## L12 TiIr3
r²SCAN results
enthalpy of formation: -0.8 eV atom⁻¹

## LiCl2 in P-1
r²SCAN+rVV10 results
enthalpy of formation: -1.4 eV atom⁻¹